formula, space group, system, theory, remark, result
Re atom occupying an Ta site in amorphous Ta2N, -, mean over sites, r²SCAN, not checked against measurements; a learned potential made the glass; sites were chosen for an easy hop of the host's atom, "solute–vacancy binding energy for an adjacent Ta vacancy (positive = attraction) -0.11 eV; ΔE‡ for the hop into a neighboring Ta vacancy 0.53 eV; vacancy-assisted diffusion activation energy measured from the Ta self-diffusion value (difference of migration barriers, less the binding to the vacancy) -0.03 eV"
monoclinic HfO2, P21/c, "Mg on Hf's site, net spin 2 μB at charge +2 and 1 μB at charge +1", DD-r²SCAN, the same atoms are lower as another defect; such values missed their lab check, vertical emission energy for radiative electron capture at charge state +2 4.59 eV
cyclo-CH(O)CHCHCHCHCH adsorbed on Ir(111), -, -, rev-vdW-DF2, this method missed its lab check, "formation energy relative to H2O(g), CH4(g) and H2(g) 5.02 eV"
Rh atom inserted into amorphous WSi2, -, "relaxed from the largest voids, mean over sites", r²SCAN, a learned potential made the glass, Bader charge of Rh at the transition state of the easiest hop -1.15 e; Bader volume of Rh at the transition state of the easiest hop 17.9 Å³; magnetic moment of Rh at the saddle point of the jump with the lowest migration barrier 0.0 μB; shortest interatomic distance to Rh at the saddle point of the minimum-barrier jump 2.28 Å